Computed values

Crystal & Space group & System & Theory & Remark & Magnetic moment per atom [μB per atom] \\
\hline
FeZn & P4/mmm & - & r2SCAN & - & 1.23 \\
NdTlS2 & R-3m & - & PBEsol & - & 0.75 \\
HfVMnSi2 & C2/m & - & PBEsol & - & 0.02 \\
EuCuGa3 & I4mm & (100) face, 4.2 Å thin film & HISS & not the ground state & 1.52 \\
SrEuAu2Zn4Ge2 & Amm2 & - & HSE06 & - & 0.71 \\
TaCo2Al5 & I4/mmm & (100) face, 5.8 Å thin film & PBEsol & - & 0.12 \\
Mn2Ga5 & P4/mbm & (100) surface, 8.7 Å film & PBEsol & - & 0.67 \\
fergusonite GdNbO4 & - & (010) face, 11.0 Å thin film & r2SCAN & - & 1.17 \\